Calculated properties

At the optB88-vdW//r²SCAN+rVV10 level, dichlorobis(cyclopentadienyl)hafnium adsorbed on a full inhibitor layer of bis(dimethylamino)dimethylsilane (bound by SiMe2(NMe2)2 + H* → SiC4H12N* + C2H7N; 2.1 per nm²) on amorphous SiO2 surface with an OH density of 4.1 nm⁻² (A = 1.45 nm² per cell) (remark: not checked against measurements; one patch of a glass that a learned potential made; the slab has a lower form) shows an adsorption energy for molecular (undissociated) adsorption, negative if favorable of -1.16 eV.
According to r²SCAN+rVV10, a Si dangling bond with back-bonds to two Si and one O near the interface between SiO2 and Si0.75Ge0.25(001) pseudomorphic to Si (0.7 Å into the Si0.75Ge0.25 from interface 2, total charge 0, reaction: Si-H + H′2 → Si-H′ + HH′) (remark: one path at one site in one model; the same calculation in HSE06 missed its lab check) has a forward energy barrier of 1.47 eV.
According to ωB97M-V//ωB97X-D3(BJ), the gas-phase oxidative addition PtCl2(CO) + Si2H6 → Pt(SiH3)2Cl2(CO) (remark: this method missed its lab check on transition metals' reaction enthalpies; a species has a lower, rearranged form) has a H(products) − H(reactants) at 298 K of -175.2 kJ mol⁻¹, a Gibbs free energy of reaction at 100 °C and 1 bar of -111.0 kJ mol⁻¹, a Gibbs free energy of reaction at 200 °C and 1 bar of -93.5 kJ mol⁻¹, a Gibbs free energy of reaction at 300 °C and 1 bar of -76.1 kJ mol⁻¹ and a Gibbs free energy of reaction at 400 °C and 1 bar of -58.8 kJ mol⁻¹.
At the r²SCAN + transition-state theory with a kT/h prefactor level, an N dangling bond (backed by two Si) near the interface of nitrided SiO2 on Si(001) (1.9 Å into the amorphous SiO2 from interface 2, total charge 0, reaction: N-H → bare N + H on a nearby anion) (remark: one path at one site in one model; not checked against measurements) shows a base-10 logarithm of the zero-point-corrected forward rate in s⁻¹ at 125 °C of -24.5, a base-10 logarithm of the zero-point-corrected forward rate in s⁻¹ at 400 °C of -9.0, a log10(k_rev/s⁻¹) with zero-point energy correction at 125 °C of 6.5 and a log10(k_rev/s⁻¹) with zero-point energy correction at 400 °C of 9.4.
According to HSE06 hybrid DFT, Ti substituting for Si in 4H-SiC (4H polytype, silicon k site, -1 charge state, spin-1/2, approximate point group C1) (remark: not fully relaxed; sensitive to the k-mesh) has a N↑ − N↓ summed over all C atoms of 0.07 electrons, a N↑ − N↓ summed over all Si atoms of 0.11 electrons and a N↑ − N↓ summed over all Ti atoms of 0.82 electrons.
At the r2SCAN meta-GGA level, a self-supporting film (orientation (11-20), thickness 0.27 nm) of Ru (P6_3/mmc) (2-layer slab at 300 K, current in the [1-100] direction) (remark: not checked against measurements; magnetic here, unlike the bulk, perhaps spuriously; functionals differ widely on its moments) shows a ballistic conductance per width G/W at -0.2 eV relative to the Fermi level of 3.48 G₀/nm, a ballistic conductance per width G/W at -0.1 eV relative to the Fermi level of 3.52 G₀/nm, a ballistic conductance per width G/W at +0.1 eV relative to the Fermi level of 3.94 G₀/nm and a ballistic conductance per width G/W at +0.2 eV relative to the Fermi level of 4.66 G₀/nm.
At the HSE06 on r²SCAN geometries level, an In atom (bonded to 4 O; 3.03 Å from the defect) at interstitial H (charge -1; as H on metal; nearest metals In at 1.7 Å, In at 2.0 Å, In at 3.0 Å, In at 3.1 Å and In at 3.1 Å) in amorphous In2O3 (remark: such values missed their lab check, which had only other elements; a learned potential made the glass; usually not the lowest form at this charge; includes a lasting rearrangement of the glass) shows an indium-115 quadrupolar coupling C_Q of -168 MHz.
At the optB88-vdW//PBE0-D3(BJ) level, the gas-phase reaction cyclo[CH(CH3)CH2CH2CH2CH2CH2] → cyclo[CH(CH3)CH2CH2CHCHCH2] + H2 (remark: not checked against measurements) shows a 298 K enthalpy of reaction of 105.1 kJ mol⁻¹.
At the TASK on r²SCAN geometries level, ZnO (hexagonal, P63mc) with 2.78% Sb occupancy on the Zn site (1.2×10²¹ cm⁻³) (periodic dopant array, charge state q = 0, cell fixed to the undoped r2SCAN lattice, local symmetry 3m, no SOC) (remark: not checked against measurements; another form is close in energy, and other methods may prefer it) shows a mean energy of the Sb p level in the conduction band (above the valence band edge) of 4.00 eV, a bottom of the Sb p level in the conduction band (above the valence band edge) of 3.80 eV, a top of the Sb p level in the conduction band (above the valence band edge) of 4.12 eV, a filling of the Sb p level in the conduction band of 0.0 % and a share on Sb of the Sb p level in the conduction band of 38 %.
At the r²SCAN + Boltzmann transport level, LuNi2Ge2 (I4/mmm) (remark: this method missed its lab check) shows a phonon-limited electron mean free path at 295 K along the a axis, calculated as ρλ divided by the phonon-limited resistivity of 4.01 nm, a phonon-limited electron mean free path at 295 K along the c axis, calculated as ρλ divided by the phonon-limited resistivity of 5.46 nm, a current-weighted electron mean free path along the a axis at 295 K of 5.19 nm and a current-weighted electron MFP along c at 295 K of 6.22 nm.
According to scalar-relativistic PBE0, an isolated pair of neutral Ru and Te atoms (lowest electronic state found, head-on collision, by centre-of-mass energy) (remark: not checked against measurements) has a r_min at 1 eV of 1.928 angstrom, a r_min at 3 eV of 1.857 angstrom, a r_min at 10 eV of 1.698 angstrom, a r_min at 30 eV of 1.490 angstrom, a r_min at 100 eV of 1.223 angstrom and a r_min at 300 eV of 0.967 angstrom.
According to DD-r²SCAN, O substituting for N neighboring C substituting for Si in β-Si3N4 (lowest-energy structure taken separately for each charge) (remark: its two charges lie on unlike sites or axes; not checked against measurements) has a transition level ε(0/-1) measured from the VBM of 4.60 eV, a dε(0/-1)/dP, referenced to the VBM of 12 meV/GPa and a pressure coefficient of E_C − ε(0/-1) of 2 meV/GPa.
According to harmonic transition-state theory on rev-vdW-DF2, CHCHC(ads) → CHC(ads) + CH(ads) on Ir(111) (remark: this method missed its lab check on barriers) has a log10(k_1/s⁻¹), forward step, T = 200 °C of 0.6, a log10(k_1/s⁻¹), forward step, T = 300 °C of 2.9, a log10(k_1/s⁻¹), forward step, T = 400 °C of 4.5 and a log10 of the reverse rate constant in s⁻¹ at 300 °C, per site at unit coverages of 1.8.
At the PBEsol on r²SCAN geometries level, Ni diffusing by the vacancy mechanism in RuAl (Pm-3m) (substitutional on the Ru site, paired with V_Ru) (remark: not checked against measurements) shows a solute–vacancy binding energy (positive = attractive) of 0.11 eV.
At the HSE06 on r²SCAN geometries level, a Zn atom (bonded to 4 O; 3.28 Å from the defect) at an O vacancy holding one H (charge +1; as H on metal; the missing O was bonded to 1 Ga and 3 Zn; nearest metals Zn at 1.8 Å, Zn at 1.9 Å, Zn at 2.3 Å, Ga at 2.8 Å and Zn at 3.3 Å) in amorphous InGaZnO_x (In/Ga/Zn molar ratio 1/3/6) (remark: such values missed their lab check; a learned potential made the glass) shows a ⁶⁷Zn NMR quadrupolar coupling parameter C_Q of -16.4 MHz.
At the HSE06 hybrid DFT level, polar Pca2₁ Hf0.5Zr0.5O2 containing Nd on 12.5% of cation sites together with compensating O-site vacancies on 3.12% of O sites (0 GPa, Hf14Zr14Nd4O62 quasirandom supercell, single configuration) (remark: not checked against measurements) shows an orientationally averaged ε_∞ of 4.44.
According to DFT (PBEsol), the MnP-type NiSi(010) / CsCl-type IrAl(110) junction (written bottom/top, 4:9 surface unit cells matched, mismatch strain up to 1.9%, each crystal twisted by 9° from the previous one (close-packed rows)) (remark: the same calculation in r2SCAN missed its lab check; an idealized interface) has a W_ad (IrAl on NiSi) of 3.33 J m-2.
At the transition-state theory on HSE06-D3(BJ)//r²SCAN+rVV10 level, the reaction [C5HF6O2]* + Mo(CO)6 → [C5HF6O2]Mo(CO)5* + CO at a full inhibitor layer of hexafluoroacetylacetone (enol) (bound by Hhfac + OH* → C5HO2F6* + H2O; 2.7 per nm²) on amorphous Al2O3 surface with an OH density of 7.2 nm⁻² (1.11 nm² periodic slab, gas held at 10 Pa) (remark: not checked against measurements; from a constrained structure, not a true saddle; one patch of a glass that a learned potential made; the slab has a lower form; with estimated vibrations) shows a log10(net TOF / s⁻¹) at 150 °C, without competing reactions of -19.9, a log10(net TOF / s⁻¹) at 250 °C, without competing reactions of -16.2 and a log10(net TOF / s⁻¹) at 350 °C, without competing reactions of -13.6.
According to rev-vdW-DF2, Ge_Ni in the outermost plane of δ-Ni2Si(100) (Ni termination) (axis convention b < a < c) has a z(Ge) − z(top atoms of clean surface) of 0.43 angstrom, a displacement Δr of Ge from its nominal lattice site of 0.44 angstrom, a minimum Ge–Si interatomic distance of 2.59 angstrom, a minimum Ge–Ni interatomic distance of 2.66 angstrom, a net charge on germanium (Bader partitioning) of 0.15 e and a largest atomic displacement in the host lattice of 0.34 angstrom.
At the r2SCAN meta-GGA level, an O atom (bonded to 3 In and 1 Ga; to 4 In without the defect; 3.84 Å from the defect) at an O vacancy holding one H (charge -1; as H on metal; the missing O was bonded to 4 In; nearest metals In at 1.9 Å, In at 2.0 Å, In at 2.5 Å, In at 2.7 Å and Ga at 3.6 Å) in amorphous InGaZnO4 with a low mass density of 5.53 g cm⁻³ (remark: such values missed their lab check; a learned potential made the glass; metals trap two of the electrons, and in HSE06 such forms are almost never as stable as charge +1; includes a lasting rearrangement of the glass) shows a ¹⁷O QCC (C_Q) of 2.20 MHz and a quadrupolar asymmetry of 0.53.
At the RPBE on rescaled PBEsol geometries level, a (221)-oriented TiN surface (Fm-3m) (unreconstructed, vicinal to N-terminated (111), most stable step-edge termination (PBEsol, mid-range chemical potentials), lowest-coordinated atom 3-fold N, deficit of 0.67 N atoms per period relative to bulk plus terraces) (remark: not checked against measurements) shows a specific surface energy (chemical potentials midway between the pure elements' limits) of 2.6 J m-2.
According to r2SCAN meta-GGA, calcium-doped HfO2, antipolar orthorhombic phase (Pbca), 3.12% of cation sites doped, 1.56% of oxygen sites vacant as compensation (epitaxially strained to the (001) plane of the polar phase at 0% biaxial strain, in its own lowest-energy orientation, single Hf31CaO63 SQS) (remark: not checked against measurements) has a shortest pseudocubic lattice parameter of 5.034 angstrom, an intermediate pseudocubic lattice parameter of 5.072 angstrom and a largest pseudocubic lattice parameter of 5.251 angstrom.
According to PBEsol (partly with r²SCAN force constants) + T-matrix, interstitial H in wurtzite InN (P63mc) (charge +1) (remark: not checked against measurements; the defect's scattering is probably a little low; a weak resonance can come from the cell's size; from a small supercell, whose images affect the defect strongly; the host's gap nearly or wholly closes in this functional; rough, as an atom is too loosely held to be harmonic) has a resonance frequency for phonon scattering of 2.1 THz.
According to r2SCAN meta-GGA, diffusion of interstitial C in monoclinic ZrO2 (path: the lowest for long-range travel along one line, charge +4) (remark: a rival form or path lies close; not checked against measurements) has a minimum eigenvalue of ΔP_ij = P_ij(saddle) − ⟨P_ij(ground state)⟩, averaged over orientations, P being the elastic dipole tensor (positive for expansion) of -20.5 eV, a ΔP_2 (ΔP_1 ≤ ΔP_2 ≤ ΔP_3), principal values of the saddle-point elastic dipole minus the orientation-averaged ground-state dipole, positive = expansive of -9.8 eV and a ΔP_max, largest principal elastic dipole of the transition state after subtracting the orientation-averaged ground-state dipole (positive for dilatation of the crystal) of 13.1 eV.